First-principles data

Compound	Space group	System	Theory	Remark	Result
monoclinic Ga1 In1 O4 Zn1	P2/m, no. 10	gallium–lithium defect pair (Ga_Zn–Li_Zn), with its cations ordered, in its lowest form at each charge	HSE06	the supercell may bias an open shell's anisotropy; not checked against measurements	slope of the formation energy with tensile biaxial strain in the (001) plane (charge +1, Fermi level at the valence band top) 114 meV/%; slope of the formation energy with tensile strain under uniaxial stress along [100] (charge +1, Fermi level at the valence band top) 22 meV/%
α-quartz SiO₂	-	magnesium–sulfur defect pair (Mg_Si–S_O), charge -2, atom: O with 1 Si at 1.56 Å and 1 Mg at 1.89 Å, 1.9 Å from the defect	PBEsol ΔSCF on r2SCAN geometries	such values missed their lab check	core-level O 1s binding-energy shift (relative to the perfect crystal) -4.10 eV
cubic Co1 Si2	Fm3̄m, no. 225	gallium interstitial (Gaᵢ)	r2SCAN	-	relaxation volume (192-site supercell) 11.0 Å³; distance from the defect atom to the nearest Si atom 2.50 Å; Bader charge of the Ga defect atom 0.62 e
fluorine substituting for oxygen in amorphous gallium zinc oxide with Ga:Zn = 2:1	-	charge +1, as a fluoride ion, with F bonded to Ga at 1.90 Å, Ga at 2.10 Å	r2SCAN	a learned potential made the glass	highest harmonic wavenumber of the defect's atoms, with the host held 463 cm-1; Bader charge of that F -0.80 e
Mg–Cr pair (neutral atoms, isolated)	-	lowest electronic state found, spin-unrestricted	scalar-relativistic r2SCAN	-	net number of unpaired spins (2.4 Å apart) 6; net number of unpaired spins (2.6 Å apart) 6
NH3 adsorbed on bare Si0.5Ge0.5(100), with buckled dimers (p(2×2))	-	coverage 0.82 per nm², intact	r2SCAN+rVV10	one random arrangement of the alloy	deformation energy of the surface 0.21 eV; deformation energy of the adsorbate 0.01 eV; interaction energy of the deformed adsorbate and surface -1.80 eV; nonlocal dispersion term of the adsorption energy -0.12 eV; zero-point energy change on adsorption 0.13 eV; highest harmonic wavenumber of the adsorbate 3507 cm-1
the reaction CH3NC(CH3)NCH2* → CH3NC(CH3)NCH* + H* on Ir(111)	-	-	r2SCAN+rVV10//rev-vdW-DF2	not checked against measurements	reaction energy (each species adsorbed separately) 0.04 eV
sphalerite-type GaN with Sc occupying 25% of the cation sublattice	-	stress-free, one quasi-random Ga36Sc12N48 cell	LDA	not checked against measurements	energy relative to the wurtzite phase 47.1 meV per formula unit
an isolated pair of neutral Ar and Tc atoms	-	lowest electronic state found, head-on collision, by centre-of-mass energy	scalar-relativistic CCSD(T)	not checked against measurements	distance of closest approach (at 1000 eV) 0.561 Å; distance of closest approach (at 3000 eV) 0.3833 Å
gas-phase dissociative electron attachment e⁻ + NEt → H2CN + CH3⁻	-	parent molecule: ethylnitrene	PBE0-D3(BJ)//ωB97X-D3(BJ)	not checked against measurements	thermochemical threshold energy at 0 K 1.15 eV
cubic Al1 Ru1	Pm3̄m, no. 221	substitutional Al on the Ru sublattice paired with a single Ru vacancy	r2SCAN	not checked against measurements; uses lower magnetic states in which it wasn't relaxed	binding energy (positive if they attract) (Ru vacancy and Al on Ru's site) 0.20 eV
Re₂Al with an amorphous structure	-	melt-quenched	r2SCAN on PBEsol geometries	not fully relaxed; a learned potential made the glass	density of states at the Fermi level 0.59 states/(eV atom); energy above the I4/mmm crystal 0.340 eV/atom
SiHI₂* dissociation to SiI₂* + H* over the hexagonal MoSi₂(101̄1) surface with Si termination	-	-	harmonic transition-state theory on optB88-vdW//rev-vdW-DF2	the same calculation in rev-vdW-DF2 missed its lab check on barriers; the surface itself rearranges; an adsorbate has partly split; the saddle has no imaginary mode on a rigid slab; the barrier may be too low, as DFT didn't follow the whole path	log10 of the forward rate constant in s⁻¹ (200 °C) 11.1; log10 of the forward rate constant in s⁻¹ (300 °C) 11.4; log10 of the forward rate constant in s⁻¹ (400 °C) 11.6
polar orthorhombic (Pca21) Hf0.5Zr0.5O2 with Ca on 3.12% of the cation sites and compensating vacancies on 1.56% of the O sites	-	(111) film at 0% biaxial strain, one quasi-random Zr16Hf15CaO63 cell, lowest unconstrained path found for polarization reversal in 32 formula units	LDA	not checked against measurements	switching barrier 37.5 meV per formula unit
gas-phase dissociation SiHMe2 → SiMe2 + H	-	-	ωB97M-V//ωB97X-D3(BJ)	not checked against measurements	bond dissociation energy at 0 K 2.67 eV
antipolar Pbca-Hf₀.₅Zr₀.₅O₂ with 9.38% of the host cations replaced by beryllium and 4.69% of the oxygen sites left vacant to compensate	-	stress-free, one quasi-random Zr15Hf14Be3O61 cell	PBEsol	not checked against measurements	shortest edge of the pseudocubic cell 5.039 Å; middle edge of the pseudocubic cell 5.063 Å; longest edge of the pseudocubic cell 5.194 Å
beta-Si₃N₄	-	silicon-site vacancy (V_Si), in its lowest form at each charge	DD-r2SCAN	not checked against measurements	relaxation volume (charge -1, Fermi level at the valence band top) -1.4 Å³; relaxation volume (charge -1, Fermi level at the conduction band bottom) -3.6 Å³
clean copper (111) surface	-	tetrakis(tert-butoxo)hafnium adsorbed on a full inhibitor layer of butylphosphonic acid (bound by BuPO3H2 → PC4H10O3* + ½ H2; 5.4 per nm²), less one molecule per cell,, 1.48 nm² cell	transition-state theory on r2SCAN+rVV10	not checked against measurements; the reference layer relaxed to a lower form; with estimated vibrations	log10 of the rate constant of molecular desorption in s⁻¹ (150 °C) 12.9
otherwise clean Si(001)-2×1, with one Sn atom in the nearest like top site that isn't bonded to the site	-	reaction H* + H* → H2(g) (recombinative desorption) at neighbouring atoms of two dimers in one row (Si-H and Si-H), 2.36 nm² cell	transition-state theory on RPBE//r2SCAN+rVV10	r2SCAN+rVV10 missed its lab check on barriers; a bare dimer is flat rather than buckled in some state	log10 of the rate constant of crossing the barrier in s⁻¹ (400 °C) -0.8; log10 of the rate constant of crossing the barrier in s⁻¹ (600 °C) 2.6; log10 of the rate constant of crossing the barrier in s⁻¹ (800 °C) 4.8; log10 of the rate constant of crossing the barrier in s⁻¹ (1000 °C) 6.3
the gas-phase abstraction SiH3N(CH3)2 + OH → SiH2N(CH3)2 + H2O	-	-	ωB97M-V//ωB97X-D3(BJ)	-	reaction enthalpy at 298 K -114.8 kJ/mol; Gibbs energy of reaction at 100 °C and 1 bar -117.0 kJ/mol; Gibbs energy of reaction at 200 °C and 1 bar -117.7 kJ/mol; Gibbs energy of reaction at 300 °C and 1 bar -118.3 kJ/mol; Gibbs energy of reaction at 400 °C and 1 bar -118.9 kJ/mol
β-ZrF₄ (100) surface	-	reaction Zr* + 4 F* + 4 C2H6(g) → Zr vacancy + Zr(C2H5)4(g) + 4 HF(g) at a top Zr atom (originally bonded to 6 F), 1.54 nm² cell	rev-vdW-DF2//r2SCAN+rVV10	r2SCAN+rVV10 missed its lab check on which materials etch	overall reaction energy per atom removed 12.66 eV
anatase TiO₂ co-doped with 1 B and 1 Ta on Ti sites per 8 formula units	-	lowest arrangement found, stress-free, space group P1, the ideal anatase cell's axes a ≤ b	r2SCAN+rVV10	not checked against measurements; the cell is polar, so this may be a frozen ferroelectric's response; includes local shifts around the defects	ionic polarization from formal charges 21.3 μC/cm²
added Al atom in hydrogenated amorphous silicon carbide with 42% H (SiC:H)	-	mean over cells' lowest sites	HSE06 on r2SCAN geometries	not checked against measurements; the glass is a bond-switching model; a charge between them is left out, as it didn't stay on the guest; inside a band	transition level above valence band (+3/+1) -0.05 eV
m-HfO₂(001), clean surface	-	etch step *HfF + HF(g) → *HfF-F + H (on 1 O) (HF splitting its H-F bond; once the site has reacted with 1 HF), 1.06 nm² cell	r2SCAN+rVV10	not checked against measurements; no saddle was found; the barrier from the intact adsorbed state is unknown; the surface is metastable, as it has a lower form	activation barrier (from the start of the path) 0.00 eV
(2×2)-O/Ru(0001) (0.25 ML, hcp hollow)	-	P atom (in PH2; bonded to 2 H, and to 3 Ru of the surface) of reacted PH3 (split into PH2 (on Ru) and H (on Ru)), coverage 0.99 per nm²	r2SCAN+rVV10	other products may be lower	bond length P-H 1.41 Å; shortest bond length P-Ru (to the surface) 2.28 Å; longest bond length P-Ru (to the surface) 2.77 Å; height above the adsorbate-free surface's top heavy atom 0.8 Å
2H-WSe₂ (space group P63/mmc) with Ta replacing 4.17% of the W atoms (6.7×10²⁰ cm⁻³)	-	bulk layered crystal, periodic array of neutral dopants, at the undoped r2SCAN+rVV10 lattice, no spin-orbit coupling	r2SCAN on r2SCAN+rVV10 geometries	the same calculation in HSE06 missed its lab check; the sampled k-points may miss some valleys	optical effective mass of the holes 0.901 m_e; unscreened plasma energy 1.01 eV
gaseous C3F3	-	name: trifluoropropargyl radical	CCSD(T)//ωB97X-D3(BJ)	-	adiabatic ionization energy 8.13 eV; adiabatic electron affinity 2.13 eV
unsupported 8-cation-layer (101) slab cleaved from ferroelectric o-Hf₀.₅Zr₀.₅O₂ (Pca21)	-	polar axis c, Hf and Zr in alternate planes, with 1 × (O²⁻ added on the positive face and O²⁻ taken off on the negative face) per 37 Å² cell	one-shot HSE06 on r2SCAN+rVV10 orbitals and geometries	this method missed its lab check; it may have no barrier to the lower form; only metastable; the k-mesh can miss a band edge	ionisation energy (from the bulk band edge, polarization's positive face) 8.28 eV; ionisation energy (from the bulk band edge, polarization's negative face) 5.85 eV
electron-impact dissociative attachment of MoFCl₂ gas forming MoCl₂ and F⁻	-	-	ωB97M-V//ωB97X-D3(BJ)	not checked against measurements	thermochemical threshold energy at 0 K 1.88 eV
bare, unpassivated (110) NiAl	-	surface Ni atom (bonded to 6 Al and 3 Ni, and to N of the adsorbate; 0.1 Å below the adsorbate-free surface's top heavy atom; one of 2 alike) beside adsorbed atomic N, coverage 1.08 per nm²	r2SCAN ΔSCF on r2SCAN+rVV10 geometries	its lab check passed, but had no case like this; a bond of the surface opens	core-level Ni 2p3/2 binding energy (from the Fermi level, calibrated to one measured line) 852.68 eV; core-level Ni 2p3/2 binding-energy shift (relative to the substrate's own line) -0.19 eV; initial-state part of the Ni 2p3/2 shift (relative to the substrate's own line) -0.02 eV; final-state (screening) part of the Ni 2p3/2 shift (relative to the substrate's own line) -0.17 eV
CH3C(CH2)OH adsorbed on Si-terminated MnP-type RhSi(011) (axes b < a < c)	-	-	rev-vdW-DF2	-	shortest bond from adsorbate C to surface Si 2.08 Å; longest C-C bond length within the adsorbate 1.48 Å; C-O bond length within the adsorbate 1.31 Å
gas-phase reaction between IrH(CO)₄ and atomic H yielding Ir(CO)₄ and H₂ by abstraction	-	-	transition-state theory with Eckart tunneling on ωB97M-V//ωB97X-D3(BJ)	not checked against measurements; strong spin-orbit coupling is left out	log10 of the rate constant in cm³ molecule⁻¹ s⁻¹ (100 °C, high-pressure limit) -11.3; log10 of the rate constant in cm³ molecule⁻¹ s⁻¹ (200 °C, high-pressure limit) -11.1; log10 of the rate constant in cm³ molecule⁻¹ s⁻¹ (300 °C, high-pressure limit) -10.9; log10 of the rate constant in cm³ molecule⁻¹ s⁻¹ (400 °C, high-pressure limit) -10.7